Q: What does WC give for F₂H₄KNa₅ (space group Cm) (remark: doubtful: it includes the strain energy of another functional's geometry)?
A: The excess enthalpy over a mechanical mixture of P3̄m1 K₃H₂F and P3̄m1 Na₃H₂F is 19.57 meV/atom.